Simulation summary

| Compound | Symmetry | Case | Theory | Result |
|---|---|---|---|---|
| Nb4GaC2 | Cmcm | - | phonons alone in r2SCAN, at 300 K | electron mean free path λ (300 K) 4.6 nm; ρph(300 K) 44.76 uOhm cm |
| In2Ga | C2/m | - | r2SCAN+rVV10 | mass per unit volume 7.16 g/cm3; energy relative to competing phases 72 meV atom⁻¹; cohesive energy per atom 2.70 eV atom⁻¹; electronic DOS g(EF) 0.40 per eV per atom |
| Th3In | Pm-3m | - | r2SCAN, from the optical spectrum | free-carrier plasma frequency ωp 4.34 eV |
| Ag₂CdSSiTe₃ | Cm | (221)-oriented surface | r2SCAN+rVV10 | surface energy 0.4 J m-2 |
| Cl₂SSr₂ | R3̄m | - | r2SCAN+rVV10 | lattice contribution to the thermal conductivity along a at 300 K (Boltzmann transport, r2SCAN functional) 4.71 W/(m·K); κL along b at 300 K (r2SCAN, phonon BTE) 4.71 W/(m·K); c-axis phonon thermal conductivity κph at T = 300 K (Boltzmann transport equation, r²SCAN meta-GGA) 0.99 W/(m·K); Λ50 at 300 K (phonon BTE, r2SCAN) 27.9 nm; isotopically pure average lattice thermal conductivity at 300 K (r2SCAN, BTE) 3.50 W/(m·K); four-phonon contribution to the total scattering rate of heat-carrying phonons at 300 K (BTE, r2SCAN) 9.5 % |
| S₂Te₄Zr₃ | C2/m | - | rev-vdW-DF2 | mass per unit volume 5.54 g/cm3; energy relative to competing phases 34 meV atom⁻¹; electronic DOS g(EF) 0.21 per eV per atom |
| GaSiTe | R3̄m | - | HSE | calculated band gap 1.1 eV |
| Co₆InZn₅ | P2/m | - | r²SCAN | volume 13 Å³/atom |
| Al₂C₃N₆ | R3̄c | - | HSEsol | magnetic moment 0.0 μ_B/atom |
| AlCuS₄Zn₂ | I4̄2m | temperature: 300, carriers: electrons, doping: 19 | r²SCAN | best-to-worst-axis S²σ ratio at 300 K from AMSET, at the electron concentration that maximizes the best-axis S²σ 1.0; peak n-type ZT at 300 K with an assumed lattice thermal conductivity 0.14; deformation potential constant E1 for electrons 6.5 eV; high-frequency dielectric constant used as input to AMSET 5.7; total (electronic + ionic) dielectric constant passed to AMSET 8.3; effective energy of the polar optical phonons 42 meV |
| Mg₂NiO₈Ta₂ | C2/c | - | r2SCAN+U | heat of formation -2.9 eV atom⁻¹ |
| Cs₂Mg₃P₄Sn | Cm | temperature: 300 | HSE | HSE06 lattice thermal conductivity κ_lat in the c direction at 300 K from the phonon Boltzmann equation 1.92 W/(m·K) |